HfAu₄Si [Cmmm, No. 65] / PET-MAD-S 1.6 (machine-learned potential) / lowest optical phonon frequency at Γ (imaginary shown as negative): -58.56 cm⁻¹
YSeCl [F4̄3m, No. 216], cell parameters taken from LaSeCl / rSCAN / calculated lowest direct bandgap: 2.856 eV
Mg4SnSiO8 [P3m1] / WC (remark: doubtful: it includes the strain energy of another functional's geometry) / E_f: -2.47 eV/atom
Cr₂Ta₂C₃ [C2/m, No. 12], +3% biaxial strain parallel to (010) / r²SCAN+rVV10 / density of electronic states g(E) within roughly 0.2 eV on either side of the Fermi level: 0.456 states/eV per atom / strain energy per atom: 33.68 meV/atom / average in-plane stress (tensile positive): 15.88 GPa
Sr₃SSe₂ [P3̄m1, No. 164], under uniaxial strain of +1% in the [11̄00] direction / r²SCAN / calculated lowest direct bandgap: 3.216 eV
Sc4AgAl3 [I4/mmm] / GGA-PBEsol (remark: without LO-TO splitting) / highest Γ-point phonon frequency: 315 cm⁻¹
Ba₂CuAgCd₂S₅ [Cm, No. 8], +0.75% biaxial strain parallel to (001) / GW (G0W0@r²SCAN) / calculated bandgap: 1.85 eV
WRu₄Al₃ [I4/mmm, No. 139] / GGA-PBEsol / C33: 424.8 GPa / C44: 124.4 GPa / Poisson's ratio (Voigt–Reuss–Hill average): 0.279 / v_L (polycrystal): 6.444 km s⁻¹ / isotropic aggregate V_S: 3.570 km s⁻¹ / Debye temperature Θ_D from the average sound velocity: 496.7 K